[r2SCAN+rVV10] tetragonal intermetallic SmAuBi2 in P4/nmm: PDOS(EF) of samarium 5d orbitals per eV per atom of Sm = 0.30, PDOS(EF) of gold 5d orbitals per eV per atom of Au = 0.052, PDOS(EF) of bismuth 6s orbitals per eV per atom of Bi = 0.029, PDOS(EF) of bismuth 6p orbitals per eV per atom of Bi = 0.37